Simulation summary

tetragonal FeRhGa2 (P4/mmm); r2SCAN; Ga 4p orbital occupancy per atom: 2.2; Ga 4p-band center vs. E_F (occupied states): -4.50 eV
Ti6FeGe2 (P-62m); r2SCAN; Ge 4p orbital occupancy per atom: 3.2; Ge 4p-band center vs. E_F (occupied states): -3.08 eV
orthorhombic Mg2Ag3Ga2 (Immm); r2SCAN; Ag 4d orbital occupancy per atom: 9.8; Ag 4d-band center vs. E_F (occupied states): -5.34 eV; Ga 4s orbital occupancy per atom: 1.4; Ga 4s-band center vs. E_F (occupied states): -6.40 eV; Ga 4p orbital occupancy per atom: 2.7; Ga 4p-band center vs. E_F (occupied states): -3.22 eV
orthorhombic Zr5Ru6Ga (Immm); r2SCAN; Ga 4p orbital occupancy per atom: 2.2; Ga 4p-band center vs. E_F (occupied states): -3.34 eV
Sr6ZnGa (I4/mmm); r2SCAN; Zn 3d orbital occupancy per atom: 10; Zn 3d-band center vs. E_F (occupied states): -7.26 eV; Ga 4s orbital occupancy per atom: 1.7; Ga 4s-band center vs. E_F (occupied states): -5.64 eV; Ga 4p orbital occupancy per atom: 3.5; Ga 4p-band center vs. E_F (occupied states): -0.99 eV
monoclinic Sr2PtBr8 (C2/m); r²SCAN+rVV10; Pt 5d orbital occupancy per atom: 8.3; Pt 5d-band center vs. VBM (occupied states): -3.47 eV; Br 4p orbital occupancy per atom: 5.5; Br 4p-band center vs. VBM (occupied states): -1.52 eV
PdPt3In4 (R3); r2SCAN; Pd 4d orbital occupancy per atom: 9.4; Pd 4d-band center vs. E_F (occupied states): -3.02 eV; Pt 5d orbital occupancy per atom: 9.1; Pt 5d-band center vs. E_F (occupied states): -3.22 eV; In 5s orbital occupancy per atom: 1.0; In 5s-band center vs. E_F (occupied states): -6.37 eV
tetragonal La5Co2Te (I4/mcm); r2SCAN; La 5d orbital occupancy per atom: 2.3; La 5d-band center vs. E_F (occupied states): -1.63 eV; La 4f orbital occupancy per atom: 0.2; La 4f-band center vs. E_F (occupied states): -1.15 eV; Co 3d orbital occupancy per atom: 7.9; Co 3d-band center vs. E_F (occupied states): -1.55 eV